Computed values

N-terminated rock-salt TiN(111) / Al-terminated θ-CuAl2(110) junction, listed bottom to top, common cell with 19:7 surface unit cells, peak strain 1.4%, successive crystals' close-packed directions rotated 10° by PBEsol + Landauer transport (remark: the same calculation in r2SCAN missed its lab check on sharp joins of pure metals; an idealized interface; may not be converged; a layer is distorted or partly rebuilt; a lower structure may exist) => specific resistance 3.41 fΩ m², mean electron reflection probability (incident from the lower TiN) 82.4 %, mean electron reflection probability (incident from the upper CuAl2) 75.3 %, Landauer conductance per area 0.2313 ×10¹⁵ S/m²
W(110)/W₂B/W(110) heterostructure with bcc W and a melt-and-quench W₂B layer of about 10 Å, lowest-energy of 3 small samples, layers listed bottom to top, close-packed rows parallel by PBEsol+SOC + Landauer transport (remark: the same calculation in r2SCAN missed its lab check on sharp joins of pure metals; a learned potential made the glass; the film has reacted with the leads) => specific resistance 3.17 fΩ m², mean electron reflection probability 70.2 %, Landauer conductance per area 0.2214 ×10¹⁵ S/m²
W(110)/W₂C/W(110) heterostructure with bcc W and a melt-and-quench W₂C layer of about 10 Å, average of 3 small cells, bottom to top, close-packed directions parallel by r2SCAN + Landauer transport (remark: this method missed its lab check on sharp joins of pure metals; a learned potential made the glass; the film has reacted with the leads) => specific resistance 3.27 fΩ m²
Σ27 (115)[1-10] symmetric tilt grain boundary in bcc W by PBEsol + Landauer transport (remark: the same calculation in r2SCAN missed its lab check) => specific resistance 1.16 fΩ m², mean electron reflection probability 52.5 %, Landauer conductance per area 0.4536 ×10¹⁵ S/m²
fcc Cu(111) / 4 atomic planes of Mo2N (fcc metal with ordered N in half of its octahedral holes)(001) / fcc Cu(111) junction, layers given from bottom to top, coincidence supercell of 10:3:10 surface cells, strain ≤ 2%, close-packed directions rotated by 14° then 14° from one crystal to the next, leads in twin orientation by r2SCAN + Landauer transport (remark: this method missed its lab check on sharp joins of pure metals; an idealized interface) => specific resistance 2.49 fΩ m², mean electron reflection probability 73.5 %, Landauer conductance per area 0.2954 ×10¹⁵ S/m²
the Σ27 (552)[1-10] symmetric tilt grain boundary in bcc Ta by r2SCAN + Landauer transport (remark: this method missed its lab check; may depend on the cell's size) => specific resistance 0.875 fΩ m², mean electron reflection probability 60.0 %, Landauer conductance per area 0.6859 ×10¹⁵ S/m²
Σ51 (117)[1-10] symmetric tilt grain boundary in fcc Al by PBEsol + Landauer transport (remark: the same calculation in r2SCAN missed its lab check) => specific resistance 0.273 fΩ m², mean electron reflection probability 29.5 %, Landauer conductance per area 1.081 ×10¹⁵ S/m²
asymmetric 43.2° grain boundary (5 -8 4)/(-10 -2 1) (Σ35) in fcc Cu by r2SCAN + Landauer transport (remark: this method missed its lab check; a form of nearly equal energy has another resistance) => specific resistance 0.179 fΩ m², mean electron reflection probability (incident from the (5 -8 4) grain) 16.7 %, mean electron reflection probability (incident from the (-10 -2 1) grain) 16.9 %, Landauer conductance per area 0.9392 ×10¹⁵ S/m²
88° asymmetrical (9 2 1̄)//(4̄ 3 1̄9) boundary in C11b-structured WSi₂ by r2SCAN + Landauer transport (remark: this method missed its lab check on pure metals' clean boundaries; a form of nearly equal energy has another resistance; sensitive to the cell, as the crystal has few channels) => specific resistance 20.6 fΩ m², mean electron reflection probability (incident from the (9 2 -1) grain) 72.4 %, mean electron reflection probability (incident from the (-4 3 -19) grain) 76.7 %, Landauer conductance per area 0.03619 ×10¹⁵ S/m²
Si substituting for Co at the asymmetric 61.9° grain boundary (1 -5 5)/(-7 -1 1) (Σ17) in fluorite CoSi2, lowest-energy of the configurations sampled, 3.96 antisite atoms nm⁻² by r2SCAN + Landauer transport (remark: this method missed its lab check on pure metals' clean boundaries; may not be converged) => specific resistance 2.25 fΩ m², mean electron reflection probability (incident from the (1 -5 5) grain) 64.3 %, mean electron reflection probability (incident from the (-7 -1 1) grain) 64.0 %, Landauer conductance per area 0.2854 ×10¹⁵ S/m²
interlayer of carbon (8.1 atoms/nm²) sandwiched between two (111) surfaces of L1_2-ordered Al₃Sc, bottom layer named first, in-plane close-packed rows parallel, upper lead aligned with lower lead by LAK + Landauer transport (remark: the same calculation in r2SCAN missed its lab check on sharp joins of pure metals; an idealized interface; a lower structure may exist) => specific resistance 1.91 fΩ m², mean electron reflection probability 50.9 %, Landauer conductance per area 0.2670 ×10¹⁵ S/m²
the CsCl-type RuAl(110) / 7.9 N atoms per nm² / CsCl-type RuAl(110) junction, listed from the bottom up, close-packed rows parallel by PBEsol + Landauer transport (remark: the same calculation in r2SCAN missed its lab check on sharp joins of pure metals; an idealized interface; a lower structure may exist) => specific resistance 1.54 fΩ m², mean electron reflection probability 67.7 %, Landauer conductance per area 0.4409 ×10¹⁵ S/m²
the Σ83 (735)[11-2] symmetric tilt grain boundary in CsCl-type RhAl by r2SCAN + Landauer transport (remark: this method missed its lab check on pure metals' clean boundaries; may not be converged) => specific resistance 3.33 fΩ m², mean electron reflection probability 58.5 %, Landauer conductance per area 0.1755 ×10¹⁵ S/m²
Σ43 (335)[1-10] symmetric tilt grain boundary in CsCl-type NiAl by LAK + Landauer transport (remark: the same calculation in r2SCAN missed its lab check on pure metals' clean boundaries; a lower structure may exist; may depend on the cell's size) => specific resistance 0.534 fΩ m², mean electron reflection probability 36.1 %, Landauer conductance per area 0.6762 ×10¹⁵ S/m²
bcc W(110) / 4 atomic planes of bcc Ta(110) / hcp Ru(0001) junction, films in order from the bottom, supercell of 5/5/6 surface cells, strained ≤ 2.7% to match, close-packed rows of each film at 0° then 19° to those of the film below by r2SCAN + Landauer transport (remark: this method missed its lab check on sharp joins of pure metals; an idealized interface) => specific resistance 2.17 fΩ m², mean electron reflection probability (incident from the lower W) 58.6 %, mean electron reflection probability (incident from the upper Ru) 81.2 %, Landauer conductance per area 0.3214 ×10¹⁵ S/m²
asymmetric (0 0 1̄)/(0 2 3̄) interface between FeB-type TiSi grains misoriented by 42° by PBEsol + Landauer transport (remark: the same calculation in r2SCAN missed its lab check on pure metals' clean boundaries; sensitive to the cell, as the crystal has few channels; may not be converged) => specific resistance 7.84 fΩ m², mean electron reflection probability (incident from the (0 0 -1) grain) 64.9 %, mean electron reflection probability (incident from the (0 2 -3) grain) 66.5 %, Landauer conductance per area 0.08381 ×10¹⁵ S/m²
the Σ99 (771)[1-10] symmetric tilt grain boundary in fcc Rh by PBEsol + Landauer transport (remark: the same calculation in r2SCAN missed its lab check; a lower structure may exist) => specific resistance 0.383 fΩ m², mean electron reflection probability 46.8 %, Landauer conductance per area 1.222 ×10¹⁵ S/m²
(223) symmetrical tilt boundary (Σ = 17, [11̄0] axis) in f.c.c. Ir by LAK + Landauer transport (remark: the same calculation in r2SCAN missed its lab check) => specific resistance 0.563 fΩ m², mean electron reflection probability 51.9 %, Landauer conductance per area 0.9204 ×10¹⁵ S/m²
(224̄5) symmetric tilt grain boundary about the [11̄00] axis in hcp Hf by r2SCAN + Landauer transport (remark: this method missed its lab check; may depend on the cell's size) => specific resistance 3.28 fΩ m², mean electron reflection probability 63.7 %, Landauer conductance per area 0.1945 ×10¹⁵ S/m²
(21-32) twin boundary in WC-type WC by PBEsol + Landauer transport (remark: the same calculation in r2SCAN missed its lab check on pure metals' clean boundaries) => specific resistance 7.23 fΩ m², mean electron reflection probability 69.0 %, Landauer conductance per area 0.09537 ×10¹⁵ S/m²
fcc Cu(111)/Ta-terminated rocksalt TaN(111)/fcc Cu(111) heterostructure with a TaN thickness of 11 atomic planes, stack listed bottom to top, 13:9:13 surface unit cells, maximum strain 1.5%, twist between close-packed rows of successive crystals 14° then 14°, leads aligned by r2SCAN + Landauer transport (remark: this method missed its lab check on sharp joins of pure metals; an idealized interface; a lower structure may exist) => specific resistance 3.07 fΩ m², mean electron reflection probability 77.3 %, Landauer conductance per area 0.2521 ×10¹⁵ S/m²
asymmetric 60° grain boundary (0 -1 3)/(3 -2 3) in D023 Al3Zr by PBEsol + Landauer transport (remark: the same calculation in r2SCAN missed its lab check on pure metals' clean boundaries; a form of nearly equal energy has another resistance) => specific resistance 2.27 fΩ m², mean electron reflection probability (incident from the (0 -1 3) grain) 47.0 %, mean electron reflection probability (incident from the (3 -2 3) grain) 50.5 %, Landauer conductance per area 0.2148 ×10¹⁵ S/m²
Mo substituting for Si at the asymmetric 60° grain boundary (-9 3 4)/(-5 -1 20) in C11b MoSi2, lowest-energy of the configurations sampled, 6.63 antisite atoms nm⁻² by PBEsol + Landauer transport (remark: the same calculation in r2SCAN missed its lab check on pure metals' clean boundaries; a lower structure may exist; sensitive to the cell, as the crystal has few channels) => specific resistance 29.9 fΩ m², mean electron reflection probability (incident from the (-9 3 4) grain) 79.0 %, mean electron reflection probability (incident from the (-5 -1 20) grain) 82.8 %, Landauer conductance per area 0.02709 ×10¹⁵ S/m²
bcc Mo(110) / Pmmn Cu3Al(100) junction, listed bottom to top, common cell with 10:3 surface unit cells, peak strain 1.1%, successive crystals' close-packed directions rotated 5° by LAK + Landauer transport (remark: the same calculation in r2SCAN missed its lab check on sharp joins of pure metals; an idealized interface) => specific resistance 1.68 fΩ m², mean electron reflection probability (incident from the lower Mo) 65.8 %, mean electron reflection probability (incident from the upper Cu3Al) 63.6 %, Landauer conductance per area 0.3861 ×10¹⁵ S/m²